Calculated properties

With GGA-PBE, we obtain for Sb_Ge in SnGe (space group P-3m1) (on 1 of 18 sublattice sites) (remark: doubtful: it includes the strain energy of another functional's geometry) a substitutional energy of 0.11 eV.

Calculations on Zn_In in Y3In2N5 (space group R-3m) (on 1 of 6 sublattice sites) with GGA-PBE yield a substitutional energy of 1.29 eV.

With r²SCAN, we obtain for Zr_Hf in Ti3HfCN3 (space group R3m) (on 1 of 4 sublattice sites) (remark: doubtful) a substitutional energy of 0.05 eV.

Calculations on Ga_Si in Co2ZrSi2 (space group I4/mmm) (on 1 of 10 sublattice sites) with GGA-PBE (remark: doubtful: it includes the strain energy of another functional's geometry) yield a substitutional energy of 1.18 eV.

Calculations on O substituting for N (site 2 of 6) in In2Ga3AlN6 (space group P3m1) (1 in 18) with MACE-MPA-0 (machine-learned potential) yield a substitutional energy of -2.29 eV.

Calculations on Mn_Zn in ZnGa2O4 (space group I4_1/amd) (on 1 of 4 sublattice sites) with GGA-PBE (remark: doubtful: it includes the strain energy of another functional's geometry) yield a substitutional energy of 0.40 eV.

With LDA, we obtain for Br_Se (site 3 of 3) in In3GaTeSe3 (space group P3m1) (on 1 of 12 sublattice sites) (remark: doubtful: it includes the strain energy of another functional's geometry) a substitutional energy of 0.28 eV.

Calculations on Al_Sn (next to 4 Sn) in Sn5Ge3Si2 (space group Cm) (on 1 of 15 sublattice sites) with r²SCAN yield a substitutional energy of -0.02 eV.

Calculations on Ta_Hf in HfZr3 (space group P6_3/mmc) (on 1 of 6 sublattice sites) with GGA-PBEsol yield a substitutional energy of 0.69 eV.

Calculations on Sb_Ge in Sn2GeSiO8 (space group Cmmm) (on 1 of 4 sublattice sites) with SevenNet-l3i5 (machine-learned potential) yield a substitutional energy of 1.01 eV.

With PET-OMat-S+D3(BJ) (machine-learned potential), we obtain for Zn_Ca in Lu2CaS4 (space group I4_1/amd) (on 1 of 4 sublattice sites) a substitutional energy of 2.82 eV.

With r²SCAN, we obtain for O substituting for C (next to 2 Hf and 4 Zr) in HfZr4C2N3 (space group Cm) (1 in 6) a substitutional energy of -3.07 eV.